Computed values

LaTcO5 in Cmcm / HSE06 / computed least direct gap: 3.08 eV / computed band gap with spin-orbit coupling: 2.96 eV
tetragonal YCa2C6 in No. 139 / PBEsol / formation energy: 0.0 eV/atom
YWO3N in P41 / r2SCAN / formation energy: -2.6 eV/atom
HfGeO4 in I41/a, temperature: 300, grain: 20 / Boltzmann equation in PET-MAD, on a structure that the potential relaxed and DFT didn't / share of the lattice thermal conductivity that is tunnelling between modes at 300 K by the Boltzmann equation in a learned potential: 2.82 % / share of the heat-carrying phonons' scattering that is by four-phonon collisions at 300 K by the Boltzmann equation in a learned potential: 1.8 % / free path beyond which half of the heat is carried at 300 K by the Boltzmann equation in a learned potential: 46.8 nm / lattice thermal conductivity along a at 300 K by the Boltzmann equation in a learned potential: 13.72 W/(m K) / lattice thermal conductivity along b at 300 K by the Boltzmann equation in a learned potential: 13.72 W/(m K) / lattice thermal conductivity along c at 300 K by the Boltzmann equation in a learned potential: 8.47 W/(m K)
SrCaSe2 in R-3m, temperature: 300, grain: 20 / Boltzmann equation in r²SCAN+rVV10 / mean lattice thermal conductivity at 300 K by the Boltzmann equation in r2SCAN: 9.72 W/(m K) / lattice thermal conductivity in its worst direction at 300 K by the Boltzmann equation in r2SCAN: 9.59 W/(m K) / ratio of the best direction's lattice thermal conductivity to the worst's at 300 K by the Boltzmann equation in r2SCAN: 1.04 / mean width of the phonons, as a share of their frequency, at 300 K by the Boltzmann equation in r2SCAN: 0.80 % / share of the lattice thermal conductivity that is tunnelling between modes at 300 K by the Boltzmann equation in r2SCAN: 1.00 % / mean lattice thermal conductivity in r2SCAN with dispersion forces at 300 K in grains of 20 nm: 3.9 W/(m K)
cubic Ga2O3 in No. 206, temperature: 300, mass of: Ga, mass: 157.2 / Boltzmann equation in r²SCAN, with Ga's mass set to 157.2 / mean lattice thermal conductivity at 300 K by the Boltzmann equation in r2SCAN, with one element's mass changed: 8.39 W/(m K) / lattice thermal conductivity in its best direction at 300 K by the Boltzmann equation in r2SCAN, with one element's mass changed: 8.39 W/(m K) / lattice thermal conductivity in its worst direction at 300 K by the Boltzmann equation in r2SCAN, with one element's mass changed: 8.39 W/(m K) / ratio of the best direction's lattice thermal conductivity to the worst's at 300 K by the Boltzmann equation in r2SCAN, with one element's mass changed: 1.00 / mean lattice thermal conductivity with one isotope of each element at 300 K by the Boltzmann equation in r2SCAN, with one element's mass changed: 8.47 W/(m K) / mean width of the phonons, as a share of their frequency, at 300 K by the Boltzmann equation in r2SCAN, with one element's mass changed: 2.60 %
monoclinic ScCdCuTl2Te4 in No. 8 / HSE06 / computed least direct gap: 1.75 eV
monoclinic GaSi2PO2N4 in No. 4 / r2SCAN / lattice thermal conductivity along a at 300 K by the Boltzmann equation in r2SCAN: 39.03 W/(m K) / lattice thermal conductivity along b at 300 K by the Boltzmann equation in r2SCAN: 43.70 W/(m K) / lattice thermal conductivity along c at 300 K by the Boltzmann equation in r2SCAN: 24.57 W/(m K) / free path beyond which half of the heat is carried at 300 K by the Boltzmann equation in r2SCAN: 233.1 nm / mean lattice thermal conductivity with one isotope of each element at 300 K by the Boltzmann equation in r2SCAN: 36.17 W/(m K) / share of the heat-carrying phonons' scattering that is by four-phonon collisions at 300 K by the Boltzmann equation in r2SCAN: 4.6 %
K3CoO4 in I-42m / r²SCAN+U / density: 2.77 g/cm³ / energy above competing phases: 111 meV/atom
rhombohedral Al4Pd2Li in No. 160 / r2SCAN / magnetic moment: 0.0 μB/atom
monoclinic NbHf5N6 in No. 12 / r2SCAN / bulk modulus: 284 GPa
monoclinic Ti2Zr (100) surface in No. 12 / r2SCAN / surface energy: 1.9 J/m2